Computed values

With DFT-r2SCAN, we obtain for Si-site Zn (Zn(Si)) in low quartz (silica) (net magnetization 1 μB (q = -1), 0 μB (q = -2)) (remark: this method missed its lab check) a charge-state transition level (−1/−2) referenced to the VBM of 2.82 eV and a charge-state transition level (−1/−2) under the CBM of 3.79 eV.
Calculations on Si on Ga's site next to a vacancy of In in InGaZnO4 (P2/m) (Ga and Zn ordered in rows, charge -2, C1 symmetry, local vibrational mode: the 2nd highest of 4, mainly a stretch of O-Si) with DFT-r2SCAN (remark: its lab check passed, but had no case like this) yield a Δω_harm (²⁸Si→³⁰Si at defect Si) of -11.2 cm-1 and a harmonic wavenumber shift Δν for ¹⁸O-for-¹⁶O substitution at one oxygen atom 1.64 Å from the defect's silicon of -25.0 cm-1.